Computed values

At the DFT (r2SCAN) level, an In atom (bonded to 5 O and 1 H; to 6 O without the defect; 1.85 Å from the defect) at an O vacancy with one H 4.4 Å away (charge -1; as H on metal; the missing O was bonded to 2 In and 2 Zn; the metals nearest to the vacant site are In at 1.8 Å, In at 2.0 Å, Zn at 2.2 Å, Zn at 3.2 Å and In at 3.5 Å) in amorphous In-Zn oxide (In:Zn = 2:1) (remark: such values missed their lab check, which had only other elements; a learned potential made the glass; the structure isn't a minimum in HSE06; it may ionize in a larger cell; metals trap two of the electrons, and in HSE06 such forms are almost never as stable as charge +1) shows a ¹¹⁵In quadrupolar coupling constant C_Q of 158 MHz and a quadrupole asymmetry parameter η of 0.79.
According to HSE06 on r2SCAN geometries, a Ga atom (bonded to 4 O; 3.02 Å from the defect) at an O vacancy (charge +2; the missing O was bonded to 3 Ga; nearest metals Ga at 2.1 Å, Ga at 2.2 Å, Ga at 3.0 Å, Ga at 3.1 Å and Ga at 3.3 Å) in am-Ga2O3 (remark: such values missed their lab check; a learned potential made the glass) has a ⁷¹Ga quadrupole coupling C_Q (eQV_zz/h) of -19.6 MHz.
At the DFT (r2SCAN) level, an O atom (bonded to 3 In and 1 Zn; 2.65 Å from the defect) at an O vacancy with one H 2.8 Å away (charge -1; as H on metal; the missing O was bonded to 2 In and 1 Zn; the metals nearest to the vacant site are In at 1.8 Å, Zn at 1.9 Å, In at 2.5 Å, Zn at 2.7 Å and In at 3.6 Å) in a-InZnO (In:Zn = 5:1) (remark: such values missed their lab check; a learned potential made the glass; it may ionize in a larger cell; metals trap two of the electrons, and in HSE06 such forms are almost never as stable as charge +1) shows an oxygen-17 quadrupolar coupling C_Q of 1.38 MHz and a quadrupole asymmetry parameter η of 0.28.
At the transition-state theory on HSE06-D3(BJ)//r2SCAN+rVV10 level, the reaction O-H* + GeCl4 → O-GeCl3* + HCl (first ligand exchange) on hydroxylated α-Al2O3(0001) (15.3 bridging OH nm⁻²) (computational cell spanning 1.37 nm^2) (remark: r2SCAN+rVV10 missed its lab check on barriers) shows a common logarithm of the reaction rate in s⁻¹ per open site under 1 Torr of reactant gas at 100 °C of 1.0, a common logarithm of the reaction rate in s⁻¹ per open site under 1 Torr of reactant gas at 200 °C of 1.0, a common logarithm of the reaction rate in s⁻¹ per open site under 1 Torr of reactant gas at 300 °C of 1.1, a common logarithm of the reaction rate in s⁻¹ per open site under 1 Torr of reactant gas at 400 °C of 1.1, a lg(k/s⁻¹) for passage over the barrier from the adsorbed state at 100 °C of 4.5 and a lg(k/s⁻¹) for passage over the barrier from the adsorbed state at 200 °C of 6.1.
At the harmonic transition-state theory on RPBE//rev-vdW-DF2 level, SiH3Cl* dissociating into SiH3* and Cl* on Ru/Si-terminated RuSi (CsCl type) (110) precovered with 6.2 CO per square nanometre (periodic surface cell of 0.97 square nanometres) shows a base-10 logarithm of the reaction probability per incident gas molecule at 300 °C, if not blocked by the layer of -13.7.
According to DFT (PBEsol), polar orthorhombic (Pca21) Hf0.75Zr0.25O2 with Gd on 12.5% of the cation sites and compensating vacancies on 3.12% of the O sites (stress-free, one quasi-random Hf21Zr7Gd4O62 cell) has a mean static dielectric constant at fixed strain of 24.5, a static k value along the long a-axis at fixed strain of 21.2, a clamped static relative permittivity along b of 25.0 and a static dielectric constant along the polar c axis at fixed strain of 27.3.
According to binary-encounter-Bethe (BEB) theory on G0W0 levels//ωB97X-D3(BJ), gaseous AlCl(NEtMe) (name: chloro(ethylmethylamido)aluminium) (remark: not checked against measurements) has an electron collisional ionisation rate coefficient in a Maxwellian plasma with kT_e = 2 eV of 6.8e-16 m³/s, an electron collisional ionisation rate coefficient in a Maxwellian plasma with kT_e = 3 eV of 4.7e-15 m³/s, an electron collisional ionisation rate coefficient in a Maxwellian plasma with kT_e = 5 eV of 2.8e-14 m³/s and an electron collisional ionisation rate coefficient in a Maxwellian plasma with kT_e = 10 eV of 1.3e-13 m³/s.
At the hybrid DFT (HSE06) level, Zr on Ga's site in zinc-blende GaAs (space group F-43m) (charge 0, spin 1/2, about D2 symmetry, nucleus: Ga with 4 As at 2.44 to 2.46 Å, 4.06 Å from the atom with the most spin, mean of 4 alike) (remark: the isotropic part lacks core polarization) shows a smallest-magnitude principal value of the ⁶⁹Ga hyperfine tensor of 132 MHz, an intermediate-magnitude principal value of the ⁶⁹Ga hyperfine tensor of 132 MHz and a principal value of A(⁶⁹Ga) with the greatest magnitude of 142 MHz.
At the DFT (r2SCAN) level, an O atom (bonded to 3 Ga; 3.02 Å from the defect) at an O vacancy (charge 0; the missing O was bonded to 3 Ga; nearest metals Ga at 1.5 Å, Ga at 1.6 Å, Ga at 2.1 Å, Ga at 3.3 Å and Ga at 3.4 Å) in a-InGaO (In:Ga = 1:5) (remark: not checked against measurements; a learned potential made the glass; with the core hole its sign may differ) shows an O 1s binding energy shift in the initial-state approximation, relative to the O mean in the pristine film of 0.40 eV and an initial-state O 1s core-level shift (CLS) from the same atom's binding energy in the pristine structure of -0.19 eV.
At the DFT (r2SCAN) level, H interstitial near the Si3N4–Si(111) interface (within amorphous Si3N4, 1.3 Å off interface 2, attached to 1 N in charge state q = +1, to 1 N in charge state q = -1) (remark: one site in one model; shallow levels aren't counted; its rebonding leaves an atom further out short of a bond; the H stays a proton, with its electrons on the stack's own atoms) shows a most stable defect charge state with the Fermi energy at the top of the silicon valence band of 1 e and a stable charge state at the Si CBM of -1 e.
According to DFT (r2SCAN), the aluminum–phosphorus complex (Al_Si–P_Si) in 4H-silicon carbide (minimum-energy configuration at every charge state) (remark: not checked against measurements) has a relaxation volume of the defect with charge 0 of 0.9 Å3, a slope of the defect formation energy versus biaxial strain in the (001) plane (tensile positive) for charge state 0 of -32 meV/%, a rate of change of the formation energy with uniaxial-stress tensile strain along [100], q = 0, lowest value over orientations of -20 meV/% and a strain derivative of the defect formation energy for uniaxial stress along [100] (tensile strain positive), charge state 0, maximum over defect orientations of -9 meV/%.
At the RPBE on rescaled r2SCAN geometries level, an extra S atom in amorphous WN (in one cell, at the most stable site, with nearby atoms W 2.33, W 2.39, W 2.46, W 2.68 Å away, without zero-point energy) (remark: not checked against measurements; the glass itself settled at a site, which makes this unsure; a most stable site has a host atom moved to another place, and a lower one may have been missed; a learned potential made the glass) shows an absorption energy per atom at the most stable site relative to triplet-state S2 gas of -0.51 eV.
At the hybrid DFT (HSE06) level, Fe-substituted wurtzite GaN (4.17% cation-site substitution) (zero stress, one Ga46Fe2N48 special quasirandom structure (SQS)) (remark: this method missed its lab check) shows a calculated VBM–CBM gap (counting any defect levels) of 3.09 eV.
At the r2SCAN+rVV10 on rescaled r2SCAN geometries level, oxygen trapped by the tantalum vacancy in TaTiN2 (space group I41/amd, #141) (O next to 1 Ti and 2 Ta and 3 N, one Ti atom moved from its own site to a site of Ta, including the vacancy's formation, O taken from H2O with release of H2, removed Ta referred to the pure element) (remark: not checked against measurements; the real crystal is probably full of vacancies, unlike this ideal one) shows an E_sol (no ZPE) of 1.73 eV and a solution energy E_sol with r²SCAN ZPE of 1.54 eV.
At the rev-vdW-DF2//r2SCAN+rVV10 level, the etch step (*P)2(*PF)GaF → the surface without it + GaF(g) (GaF leaving; once the site has reacted with 1 F2) on unpassivated GaP(110) surface (in-plane supercell area: 1.25 nm2) (remark: not checked against measurements; it's only for a move to another site) shows a reaction energy to the adsorbed products, before desorption of 1.46 eV.
At the HSE06-D3(BJ)//r2SCAN+rVV10 level, the reaction SiH4(g) → SiH3* + H* (dissociative adsorption; SiH3 goes to the In atom and H to the N atom) at two top atoms that face each other across a trough (bare In and bare N) on clean (10-10) surface of InN (1.61 nm² simulation cell) (remark: r2SCAN+rVV10 missed its lab check on barriers; a lower path may exist; other bonds change too; the product isn't quite the equation's) shows an energy barrier of the reverse step of 1.09 eV.
According to r2SCAN on HSE06 geometries, the aluminum–niobium complex (Al_Sn–Nb_Sn) in rutile tin dioxide (charge +1, spin 1/2, about Cs symmetry, nucleus: Al with 6 O at 1.90 to 2.17 Å, part of the defect, 2.03 Å from the atom with the most spin) (remark: the isotropic part lacks core polarization) has an isotropic component of the aluminum-27 hyperfine interaction of -17.2 MHz and an axial part b of the aluminum-27 hyperfine interaction (A∥ = A_iso + 2b) of 0.67 MHz.
According to PBEsol on rescaled r2SCAN geometries, phosphorus trapped by the oxygen vacancy in IrO2 (iridium oxide) (space group P42/mnm, #136) (remark: not checked against measurements) has a log10 of the vacancy concentration per host atom required to trap 50% of the P at 100 °C of -42.1, a log10 of the vacancy concentration per host atom required to trap 50% of the P at 400 °C of -23.4 and a log10 of the vacancy concentration per host atom required to trap 50% of the P at 800 °C of -14.8.
At the HSE06-D3(BJ)//r2SCAN+rVV10 level, the etch step ClF3(g) → ClF (near the surface, with no covalent bond to it) + F (on 1 Ge) + F (on 1 Si) (ClF3 breaking its Cl-F bond) on clean Si0.5Ge0.5(100) p(2×2) with asymmetric dimers (lateral cell size: 1.22 nm²) (remark: a lower product lies off this path; its k-points omit Γ, so the gap may be too wide; one random arrangement of the alloy) shows a calculated thin-slab energy gap with the products still on the surface, taking surface states into account of 0.87 eV.
According to r2SCAN-D4//ωB97X-D3(BJ), the association complex formed by Pt(CH3)2(CO)2 and AlH3 in the gas phase before they exchange ligands to yield PtH(CH3)(CO)2 and AlH2(CH3) (singlet state) (remark: not checked against measurements) has an enthalpy change from the free reactants at 298 K of -48.7 kJ mol⁻¹.
According to rev-vdW-DF2, the band of the antisymmetric deformation of CH3 bonded to Ru and Si (mixed with the antisymmetric deformation of CH3 bonded to Si; the higher in wavenumber of 2 such; 2 modes per cell) at the reacting site before the step SiMe3* → SiMe2* + Me* (earlier: SiMe3(NMe2) dissociates at its bond to NMe2) on bare Ru(0001) (1.0 nm² cell) (remark: not checked against measurements) has an integrated IR absorption intensity per cell, polarised along the surface normal of 1.1 km/mol.
At the r2SCAN+rVV10//rev-vdW-DF2 level, adsorbed Si2H6 → adsorbed SiH3SiH2 + adsorbed H on Ni/Si-terminated NiSi(111) bearing 1.9 Me-amd ligands per nm² (1.54 nm² cell, Me-amd: N,N'-dimethylacetamidinate) (remark: not checked against measurements; an adsorbed state may be short-lived; the layer rearranges into a higher form than its reference, and a lower one may exist; the search may have missed a lower arrangement of the layer) shows a ΔE_r (each adsorbed species calculated separately) of -1.16 eV.
At the ωB97M-V/SMD//B3LYP-D4 level, aqueous HF2⁻ attack on the Si-H bond of SiH2(SiH3)-H, a cluster model of silicon, in the presence of NH4⁺ (3 additional explicit water molecules, 1 M preassociated etchant, associative pathway) (remark: this method missed its lab check) shows a free energy of the pre-reaction complex with respect to the isolated reactants at 25 °C of 33.4 kJ mol⁻¹, a Gibbs free energy difference ΔG at 25 °C of transition state 1 (Si-F formation accompanied by H transfer) with respect to the sum of the isolated reactants of 73.9 kJ mol⁻¹, a ΔG of the adduct intermediate with respect to the separate reactants at 25 °C of 69.6 kJ mol⁻¹, a ΔG(TS2, Si–H cleavage + H transfer) vs. separated reactants at 25 °C of 76.0 kJ mol⁻¹ and a Gibbs energy ΔG of the post-reactive complex relative to the reactants at infinite separation (25 °C) of -52.9 kJ mol⁻¹.
According to r2SCAN+rVV10, polar o-phase (Pca21) Hf0.5Zr0.5O2 containing uncompensated O vacancies at a site concentration of 1.56% ((111) film, ε_xx = ε_yy = +2%, single SQS cell (Hf16Zr16O63), lowest unconstrained switching pathway found, 32 f.u. switched) (remark: not checked against measurements; the saddle is unconfirmed; may be too low; a path that begins at a vacancy wasn't tried) has a barrier height for polarization switching of 18.4 meV per formula unit.